Simulation summary

r2SCAN+SOC predicts that BiMoTi4(010) surface [C2/m] (5.1 Å slab) (remark: doubtful: it includes the strain energy of another functional's geometry) has a surface formation energy of 1.90 J m-2. DFT-PBEsol predicts that La4GeP2Se [P-1] has a D(E) averaged from about 0.4 eV below to about 0.4 eV above EF of 0.353 states/eV per atom. DFT (r2SCAN) gives AlPTe2Se2 [P1] a bulk modulus B0 of 18 GPa. rVV10 gives a neutral tin-on-selenium antisite defect (next to 2 Hf and 1 Sn) in a sheet of Sn2HfS3Se3 (supercell of 27 atoms) (remark: doubtful) an electron affinity (EA) of 5.39 eV. rigid-ion Morse (force field) gives NiMg2O3(11-20) surface [P-3m1] (4.5 Å slab) a surface formation energy of 2.07 J m-2. WC predicts that O substituting for P in NiAs-type AlP [P63/mmc] (1 in 24) (remark: doubtful: it includes the strain energy of another functional's geometry) has a substitutional energy of -2.87 eV. hybrid DFT (HSE06) gives a neutral iron-on-copper antisite defect in Fe2Cu2Sr3As4 [P-3m1] (supercell of 33 atoms) (remark: doubtful: the cells may be in different spin or electronic states, so their differences needn't come from the stated change) a D(E) averaged from about 0.4 eV below to about 0.4 eV above EF of 0.144 states/eV per atom, a spin polarization around the Fermi energy of -50.07 % and a total spin magnetic moment of the cell of 26.77 Bohr magnetons. r2SCAN+SOC gives a neutral gold-site vacancy in Ga2Au3Ba [P6/mmm] (supercell of 36 atoms) a D(E) averaged from about 0.4 eV below to about 0.4 eV above EF of 0.426 states/eV per atom. DFT (r2SCAN) gives ordered Sn0.3Ge0.6Si0.1 [Cm] a D(E) averaged from about 0.4 eV below to about 0.4 eV above EF of 0.032 states/eV per atom. optPBE-vdW gives a substitutional hafnium impurity at the niobium site in NbLaNaKO5 [P4/nmm] (1 in every 4 substituted) (remark: doubtful: it includes the strain energy of another functional's geometry) a substitutional energy of 1.02 eV. DFT (r2SCAN) gives a neutral chlorine-site vacancy in VAgK2Cl6 [P-3m1] (supercell size: 30 atoms, reference: pure elements) (remark: doubtful: the reference from which the result counts may be unsound) a defect formation energy of 1.66 eV. DFT-PBEsol predicts that Zn2BeMgO4(100) surface [I-42m] (4.4 Å slab) has an ionization energy of 5.62 eV. hybrid DFT (HSE06) predicts that a substitutional palladium impurity at the platinum site (next to 12 Pt) in SnPt7 [Fm-3m] (1 in every 28 substituted) has a D(E) averaged from about 0.4 eV below to about 0.4 eV above EF of 0.761 states/eV per atom. r2SCAN+D3(BJ) predicts that In7GaAl2P6As4 [C2] (remark: doubtful: it includes the strain energy of another functional's geometry) has a heat of formation of -0.41 eV atom⁻¹. DFT (r2SCAN) gives a substitutional strontium impurity at the barium site in Ag4LaCa2Ba [R-3m] (1 in every 4 substituted) a cell parameter a of 5.368 Å, a unit-cell edge length c of 26.71 Å, a mean dopant–neighbour distance over the 14 closest atoms of 3.533 Å and a volumetric strain based on volume per atom of -1.254 %. PET-OMat-S (machine-learned potential) predicts that Rh5NbZr6(001) surface [Immm] (6.9 Å slab) has a surface formation energy of 1.42 J m-2.